* non-polar Pbcn phase of HfO₂ with 6.25% of the cations replaced by Y and 6.25% by Nb, cell and ions relaxed to zero stress, single Hf₂₈Y₂Nb₂O₆₄ SQS cell: HSE06 on r2SCAN+rVV10 geometries (remark: not checked against measurements) energy relative to the polar Pca21 phase -6.7 meV per formula unit
* Gd/Nb-codoped ZrO₂ in the antipolar Pbca phase, 12.5 cation% Gd and 12.5 cation% Nb, cell and ions relaxed to zero stress, single Zr₂₄Gd₄Nb₄O₆₄ SQS cell: HSE06 on r2SCAN+rVV10 geometries (remark: not checked against measurements) energy relative to the polar Pca21 phase 0.2 meV per formula unit
* P21/c-phase ZrO₂ doped with molybdenum (6.25% of cation sites), charge-balanced by cation vacancies (3.12% of cation sites), cell and ions relaxed to zero stress, single Zr₂₉Mo₂O₆₄ SQS cell: r2SCAN (remark: not checked against measurements) energy relative to the polar Pca21 phase -46.5 meV per formula unit
* non-polar orthorhombic (Pbcn) Hf0.5Zr0.5O2 with Ga on 12.5% of the cation sites and Ta on 12.5% of the cation sites, stress-free, one quasi-random Hf12Zr12Ga4Ta4O64 cell: PBEsol (remark: not checked against measurements) energy relative to the polar Pca21 phase 21.2 meV per formula unit
* Ga-substituted m-phase ZrO₂ (P21/c) with a Ga cation fraction of 12.5% and a compensating O-vacancy fraction of 3.12%, cell and ions relaxed to zero stress, single Zr₂₈Ga₄O₆₂ SQS cell: HSE06 on r2SCAN+rVV10 geometries (remark: not checked against measurements; the polar phase is strongly distorted) energy relative to the polar Pca21 phase -22.5 meV per formula unit
* t-phase HfO₂ (space group P42/nmc) with 12.5 cation% Gd and 12.5 cation% Ta, cell and ions relaxed to zero stress, single Hf₂₄Gd₄Ta₄O₆₄ SQS cell: r2SCAN (remark: the same calculation in r2SCAN+rVV10 missed its lab check; the tetragonal cell has distorted in this method) energy relative to the polar Pca21 phase 6.3 meV per formula unit
* Al-substituted m-phase Hf₀.₅Zr₀.₅O₂ (P21/c) with an Al cation fraction of 18.8% and a compensating O-vacancy fraction of 4.69%, cell and ions relaxed to zero stress, single Hf₁₃Zr₁₃Al₆O₆₁ SQS cell: HSE06 on r2SCAN+rVV10 geometries (remark: not checked against measurements) energy relative to the polar Pca21 phase -82.9 meV per formula unit
* Ca/Mo co-substituted HfO₂ (monoclinic, P21/c) with cation fractions of 6.25% and 6.25%, respectively, cell and ions relaxed to zero stress, single Hf₂₈Ca₂Mo₂O₆₄ SQS cell: PBEsol (remark: not checked against measurements) energy relative to the polar Pca21 phase -47.0 meV per formula unit
* 12.5% Ce-substituted monoclinic ZrO₂, P21/c, with dopant layers occupying successive neighbouring cation planes perpendicular to c of the polar phase, unstrained Zr₂₈Ce₄O₆₄ supercell: HSE06 on r2SCAN+rVV10 geometries (remark: not checked against measurements) energy relative to the polar Pca21 phase -35.8 meV per formula unit
* HfO₂ in the antipolar Pbca phase with Ta substituting on 12.5% of cation sites and cation vacancies on 3.12% of cation sites compensating the charge, cell and ions relaxed to zero stress, single Hf₂₇Ta₄O₆₄ SQS cell: PBEsol (remark: not checked against measurements) energy relative to the polar Pca21 phase -18.0 meV per formula unit
* antipolar orthorhombic Hf₀.₅Zr₀.₅O₂ (Pbca) with 3.12 cat.% Y, 3.12 cat.% Gd and charge-compensating oxygen vacancies (1.56% of O sites), cell and ions relaxed to zero stress, single Hf₁₅Zr₁₅YGdO₆₃ SQS cell: PBEsol (remark: not checked against measurements) energy relative to the polar Pca21 phase -10.0 meV per formula unit
* La/Ta co-substituted Hf₀.₅Zr₀.₅O₂ (monoclinic, P21/c) with cation fractions of 3.12% and 3.12%, respectively, cell and ions relaxed to zero stress, single Hf₁₅Zr₁₅LaTaO₆₄ SQS cell: HSE06 on r2SCAN+rVV10 geometries (remark: not checked against measurements) energy relative to the polar Pca21 phase -54.2 meV per formula unit
* tetragonal polymorph of Hf₀.₅Zr₀.₅O₂ (P42/nmc) with cerium replacing 3.12% of the host cations, cell and ions relaxed to zero stress, single Zr₁₆Hf₁₅CeO₆₄ SQS cell: LDA (remark: the same calculation in r2SCAN+rVV10 missed its lab check) energy relative to the polar Pca21 phase 30.0 meV per formula unit
* non-polar Pbcn phase of HfO₂ with 3.12% of the cations replaced by Lu and 3.12% by Ta, cell and ions relaxed to zero stress, single Hf₃₀LuTaO₆₄ SQS cell: PBEsol (remark: not checked against measurements) energy relative to the polar Pca21 phase 59.0 meV per formula unit
* oxygen-deficient tetragonal HfO₂ (P42/nmc), 1.56% of O sites vacant with no charge compensation, unstrained Hf₃₂O₆₃ supercell: HSE06 on r2SCAN+rVV10 geometries (remark: the same calculation in r2SCAN+rVV10 missed its lab check) energy relative to the polar Pca21 phase 73.5 meV per formula unit
* monoclinic (P21/c) HfO2 with Ca on 9.38% of the cation sites and compensating vacancies on 4.69% of the O sites, stress-free, one quasi-random Hf29Ca3O61 cell: r2SCAN (remark: not checked against measurements; the polar phase is strongly distorted; a more distorted form of the stress-free polar phase is lower) energy relative to the polar Pca21 phase -21.7 meV per formula unit
* tetragonal (P42/nmc) ZrO₂ doped with Si on 3.12% of the cation sites, plus uncompensated vacancies on 3.12% of the O sites, cell and ions relaxed to zero stress, single Zr₃₁SiO₆₂ SQS cell: LDA (remark: the same calculation in r2SCAN+rVV10 missed its lab check) energy relative to the polar Pca21 phase -22.2 meV per formula unit
* ZrO₂ in the antipolar Pbca phase with V substituting on 12.5% of cation sites and cation vacancies on 3.12% of cation sites compensating the charge, cell and ions relaxed to zero stress, single Zr₂₇V₄O₆₄ SQS cell: r2SCAN+rVV10 (remark: not checked against measurements) energy relative to the polar Pca21 phase 39.5 meV per formula unit
* antipolar orthorhombic (Pbca) HfO2 with Zr on 25% of the cation sites, with the dopants filling adjacent cation planes in turn, normal to the polar phase's b axis, stress-free, Hf24Zr8O64 cell: r2SCAN+rVV10 (remark: not checked against measurements) energy relative to the polar Pca21 phase -18.3 meV per formula unit
* La/Nb-codoped ZrO₂ in the antipolar Pbca phase, 12.5 cation% La and 12.5 cation% Nb, cell and ions relaxed to zero stress, single Zr₂₄La₄Nb₄O₆₄ SQS cell: LDA (remark: not checked against measurements; the polar phase is strongly distorted) energy relative to the polar Pca21 phase -0.9 meV per formula unit
* nonpolar Pbcn phase of HfO₂ with 6.25% cation-site Al and 3.12% anion-site F substitution, cell and ions relaxed to zero stress, single Hf₃₀Al₂O₆₂F₂ SQS cell: LDA (remark: not checked against measurements) energy relative to the polar Pca21 phase 90.0 meV per formula unit
* charge-compensated Ca-doped HfO₂, space group Pbcn (No. 60), 3.12% cation-site doping, 1.56% of O sites vacant, cell and ions relaxed to zero stress, single Hf₃₁CaO₆₃ SQS cell: HSE06 on r2SCAN+rVV10 geometries (remark: not checked against measurements) energy relative to the polar Pca21 phase 21.8 meV per formula unit
* monoclinic (P21/c) HfO₂ with Gd on 6.25% and Si on 3.12% of cation sites and compensating vacancies on 1.56% of O sites, cell and ions relaxed to zero stress, single Hf₂₉Gd₂SiO₆₃ SQS cell: r2SCAN (remark: not checked against measurements) energy relative to the polar Pca21 phase -47.3 meV per formula unit
* non-polar Pbcn phase of Hf₀.₅Zr₀.₅O₂ with 12.5% of the cations replaced by Sc and 12.5% by Ta, cell and ions relaxed to zero stress, single Hf₁₂Zr₁₂Sc₄Ta₄O₆₄ SQS cell: HSE06 on r2SCAN+rVV10 geometries (remark: not checked against measurements) energy relative to the polar Pca21 phase -17.3 meV per formula unit